According to DFT-r2SCAN, Ge on Si's site next to Zn on Si's site in diamond cubic Si (Fd-3m) (net spin 1 μB at charge -1 and 0 μB at charge -2) has a ΔQ in the one-dimensional configuration coordinate diagram (-1/-2) of 1.08 amu^½ Å and a peak atomic displacement for the -1/-2 charge-state pair of 0.06 Å.
At the DFT-HSE06 level, near-interfacial O_i defect in an a-HfO2/a-InGaZnO4 stack (site in a-InGaZnO4 at 4.5 Å from interface no. 2, bound to 2 O in the +2 state and to 1 In plus 2 Zn in the -2 state) (remark: one site in one model; the glass itself may hold the carrier; not converged with the cell's size; this method missed its lab check; includes rebonding) shows a ΔQ = (Σ m_i ΔR_i²)^½ between charge states +2 and +1 of 10.3 amu^½ Å.
According to HSE06+D3(BJ), H_i near the a-HfO2/1L-MoS2 interface (at a depth of 0.4 Å inside the single-layer MoS2 measured from interface 2, with 1 O bond(s) in the +1 charge state and 1 Hf bond(s) in the -1 charge state) (remark: one site in one model; one charge is only metastable; this method missed its lab check; includes rebonding) has a ΔQ = (Σ m_i ΔR_i²)^½ between charge states +1 and -1 of 10.1 amu^½ Å.
According to DFT-HSE06, interstitial H near the interface of SiO2 on relaxed Si0.5Ge0.5(001) (8.6 Å into the Si0.5Ge0.5 from interface 1, bonded to 2 Si at charge +1, bonded to 1 Si at charge -1) (remark: one site in one model; this method missed its lab check; includes rebonding) has a ΔQ = (Σ m_i ΔR_i²)^½ between charge states +1 and -1 of 6.2 amu^½ Å.
At the DFT-HSE06 level, a B substitutional on Ge in α-quartz germanium(IV) oxide (No. 152) (M_tot = 1 μ_B at q = 0, M_tot = 0 μ_B at q = -1) shows a ΔQ in the one-dimensional configuration coordinate diagram (0/-1) of 6.01 amu^½ Å and a peak atomic displacement for the 0/-1 charge-state pair of 0.68 Å.
At the HISS level, a Sc substitutional on Hf in hafnium(IV) oxide (No. 29) (M_tot = 1 μ_B at q = 0, M_tot = 0 μ_B at q = -1) (remark: the same atoms are lower as another defect) shows a ΔQ in the one-dimensional configuration coordinate diagram (0/-1) of 3.19 amu^½ Å and a peak atomic displacement for the 0/-1 charge-state pair of 0.17 Å.
At the DFT-HSE06 level, near-interfacial O_i defect in an a-Al2O3/a-InGa3Zn2O8 stack (2.2 Å deep in amorphous InGa3Zn2O8 measured from interface 1, +2 state with 1 Al, 1 In and 1 Zn neighbours, -2 state with 2 Al, 1 Ga and 1 Zn neighbours) (remark: one site in one model; a metastable level; the defect moves or rebonds away from this site; not converged with the cell's size; this method missed its lab check; includes rebonding) shows a ΔQ = (Σ m_i ΔR_i²)^½ between charge states +2 and +1 of 14.5 amu^½ Å.
At the DFT-r2SCAN level, an Au substitutional on Mg in magnesium monoxide (M_tot = 1 μ_B at q = 0, M_tot = 0 μ_B at q = -1) shows a ΔQ in the one-dimensional configuration coordinate diagram (0/-1) of 1.60 amu^½ Å and a peak atomic displacement for the 0/-1 charge-state pair of 0.14 Å.
At the DD-r²SCAN level, a vanadium substitutional on Si in zinc-blende carborundum (M_tot = 1 μ_B at q = 0, M_tot = 2 μ_B at q = -1) shows a ΔQ in the one-dimensional configuration coordinate diagram (0/-1) of 0.61 amu^½ Å and a peak atomic displacement for the 0/-1 charge-state pair of 0.06 Å.
At the DFT-r2SCAN level, a Sn substitutional on Ga adjacent to a Zn vacancy in indium gallium zinc oxide (No. 10) (no cation disorder, net spin moment per supercell 1 μB in charge state 0 and 0 μB in charge state -1) (remark: one charge is never the lowest (negative U)) shows a ΔQ in the one-dimensional configuration coordinate diagram (0/-1) of 0.96 amu^½ Å and a peak atomic displacement for the 0/-1 charge-state pair of 0.04 Å.
According to HISS, a C substitutional on O in bixbyite diindium trioxide (M_tot = 1 μ_B at q = +3, M_tot = 0 μ_B at q = +2) (remark: it has rearranged away from the named sites; a lower state was found; one charge is never the lowest (negative U)) has a ΔQ in the one-dimensional configuration coordinate diagram (+3/+2) of 6.97 amu^½ Å and a peak atomic displacement for the +3/+2 charge-state pair of 0.58 Å.
At the DFT-HSE06 level, Si on Hf's site next to a vacancy of O in HfZrO4 (Pc) (on the O site with 2 Hf + 2 Zr neighbours at a mean 2.19 Å, net spin 1 μB at charge +1 and 0 μB at charge 0, in a metastable form at charge 0) (remark: one charge is never the lowest (negative U)) shows a ΔQ in the one-dimensional configuration coordinate diagram (+1/0) of 2.29 amu^½ Å and a peak atomic displacement for the +1/0 charge-state pair of 0.11 Å.
According to DD-r²SCAN, Si on Al's site in θ-Al2O3 (C2/m) (on the Al site with 4 O neighbours at a mean 1.77 Å, net spin 1 μB at charge 0 and 0 μB at charge -1) (remark: one charge is never the lowest (negative U)) has a ΔQ in the one-dimensional configuration coordinate diagram (0/-1) of 1.72 amu^½ Å and a peak atomic displacement for the 0/-1 charge-state pair of 0.15 Å.
According to DFT-HSE06, La on Hf's site in HfSiO4 (I41/amd) (net spin 1 μB at charge 0 and 0 μB at charge -1) has a ΔQ in the one-dimensional configuration coordinate diagram (0/-1) of 3.78 amu^½ Å and a peak atomic displacement for the 0/-1 charge-state pair of 0.45 Å.
According to HISS, a C interstitial defect in monoclinic zirconium(IV) oxide (total spin moment of 0 μB in the +4 charge state and 1 μB in the +3 charge state, with a metastable structure in the +3 charge state) (remark: one charge is never the lowest (negative U)) has a ΔQ in the one-dimensional configuration coordinate diagram (+4/+3) of 2.39 amu^½ Å and a peak atomic displacement for the +4/+3 charge-state pair of 0.28 Å.
According to DFT-r2SCAN, a Ga substitutional on Al adjacent to an Al vacancy in aluminium nitride (total spin moment of 1 μB in the -2 charge state and 0 μB in the -3 charge state, with a metastable structure in the -2 charge state) has a ΔQ in the one-dimensional configuration coordinate diagram (-2/-3) of 1.47 amu^½ Å and a peak atomic displacement for the -2/-3 charge-state pair of 0.14 Å.
According to DFT-HSE06, a Ta interstitial defect in gallium monoarsenide (M_tot = 3 μ_B at q = +2, M_tot = 2 μ_B at q = +1) has a ΔQ in the one-dimensional configuration coordinate diagram (+2/+1) of 2.65 amu^½ Å and a peak atomic displacement for the +2/+1 charge-state pair of 0.10 Å.
At the HISS level, Ga on Si's site next to interstitial H in zinc-blende SiGe (F-43m) (an ordered alloy, net spin 1 μB at charge -1 and 0 μB at charge -2, in a metastable form at charge -1) (remark: one charge is never the lowest (negative U); the pair isn't bound at some charges) shows a ΔQ in the one-dimensional configuration coordinate diagram (-1/-2) of 2.27 amu^½ Å and a peak atomic displacement for the -1/-2 charge-state pair of 0.22 Å.
According to DFT-HSE06, an Al substitutional on Si adjacent to a Si antisite on the N site in beta-trisilicon tetranitride (N site in a shell of 3 Si, mean radius 1.73 Å, charge states 0 and -1 with net moments of 0 μB and 1 μB respectively, the -1 state being metastable) (remark: one charge is never the lowest (negative U); the pair isn't bound at some charges) has a ΔQ in the one-dimensional configuration coordinate diagram (0/-1) of 3.62 amu^½ Å and a peak atomic displacement for the 0/-1 charge-state pair of 0.59 Å.
According to HISS, an O substitutional on Sb in gallium(III) antimonide (M_tot = 0 μ_B at q = +1, M_tot = 1 μ_B at q = 0) (remark: one charge is never the lowest (negative U)) has a ΔQ in the one-dimensional configuration coordinate diagram (+1/0) of 5.38 amu^½ Å and a peak atomic displacement for the +1/0 charge-state pair of 0.58 Å.
At the DFT-HSE06 level, a Bi substitutional adjacent to a S substitutional in germanium (M_tot = 0 μ_B at q = +1, M_tot = 1 μ_B at q = 0) (remark: it has rearranged away from the named sites; one charge is never the lowest (negative U)) shows a ΔQ in the one-dimensional configuration coordinate diagram (+1/0) of 4.04 amu^½ Å and a peak atomic displacement for the +1/0 charge-state pair of 0.25 Å.
At the HISS level, a Fe substitutional on Y in cubic yttrium sesquioxide (Y site in a shell of 6 O, mean radius 2.28 Å, charge states -1 and -2 with net moments of 4 μB and 3 μB respectively, the -1 state being metastable) shows a ΔQ in the one-dimensional configuration coordinate diagram (-1/-2) of 4.09 amu^½ Å and a peak atomic displacement for the -1/-2 charge-state pair of 0.46 Å.
At the DFT-HSE06 level, the O interstitial at SiO2/4H-SiC interfaces on the two polar faces (0.7 Å into the amorphous SiO2 from interface 1, the Si face, (0001), of 4H-SiC against SiO2, bonded to 1 C + 1 Si at charge +2, bonded to 1 Si at charge -2) (remark: one site in one model; one charge is only metastable; this method missed its lab check; includes rebonding) shows a ΔQ = (Σ m_i ΔR_i²)^½ between charge states 0 and -2 of 6.1 amu^½ Å.
At the DFT-HSE06 level, a Pd substitutional on Ti in tetragonal strontium titanium trioxide (No. 140) (M_tot = 1 μ_B at q = -1, M_tot = 2 μ_B at q = -2) (remark: depends on the cell's size; may include a distortion of the host itself) shows a ΔQ in the one-dimensional configuration coordinate diagram (-1/-2) of 2.29 amu^½ Å and a peak atomic displacement for the -1/-2 charge-state pair of 0.17 Å.
According to DFT-r2SCAN, a Ge substitutional on Si adjacent to a H interstitial defect in alpha-quartz silicon(IV) oxide (No. 154) (M_tot = 0 μ_B at q = +1, M_tot = 1 μ_B at q = 0) (remark: it has rearranged away from the named sites; one charge is never the lowest (negative U)) has a ΔQ in the one-dimensional configuration coordinate diagram (+1/0) of 9.26 amu^½ Å and a peak atomic displacement for the +1/0 charge-state pair of 0.96 Å.
At the HISS level, a N substitutional on O in anatase titanium(IV) oxide (No. 141) (total spin moment of 1 μB in the +4 charge state and 2 μB in the +3 charge state, with a metastable structure in the +4 charge state) (remark: it has rearranged away from the named sites; one charge is never the lowest (negative U)) shows a ΔQ in the one-dimensional configuration coordinate diagram (+4/+3) of 5.66 amu^½ Å and a peak atomic displacement for the +4/+3 charge-state pair of 0.91 Å.
According to HISS, an Y substitutional in diamond (carbon) (M_tot = 1 μ_B at q = 0, M_tot = 0 μ_B at q = -1) has a ΔQ in the one-dimensional configuration coordinate diagram (0/-1) of 3.04 amu^½ Å and a peak atomic displacement for the 0/-1 charge-state pair of 0.29 Å.
At the DD-r²SCAN level, a P vacancy in gallium monophosphide (M_tot = 0 μ_B at q = -1, M_tot = 1 μ_B at q = -2) (remark: one charge is never the lowest (negative U)) shows a ΔQ in the one-dimensional configuration coordinate diagram (-1/-2) of 3.51 amu^½ Å and a peak atomic displacement for the -1/-2 charge-state pair of 0.20 Å.
At the DFT-HSE06 level, substitutional nitrogen (N_O) near the interface in an amorphous SiO2-on-InGaZnO4 stack, both layers amorphous (5.5 Å from interface 1 in a-SiO2, coordinated by 2 Si) (remark: one site in one model; a metastable level; includes a wider rearrangement of the stack; not converged with the cell's size; an unsure charge correction; this method missed its lab check; includes rebonding) shows a ΔQ = (Σ m_i ΔR_i²)^½ between charge states +4 and +3 of 14.5 amu^½ Å.